{"compound": "alpha-Al2O3", "space_group": "No. 167", "system": "interstitial Ar atom (Ar_i)", "method": "r2SCAN", "d_min(Ar–Al), q = +3 [Å]": 2.12, "d_min(Ar–O), q = 0 [Å]": 2.16, "d_min(Ar–Al), q = -2 [Å]": 2.01}
{"compound": "wurtzite AlN", "space_group": "P63mc", "system": "interstitial Ar", "method": "DD-RSH-CAM", "d_min(Ar–Al), q = +2 [Å]": 2.28, "d_min(Ar–N), q = +1 [Å]": 2.03, "d_min(Ar–Al), q = 0 [Å]": 2.06}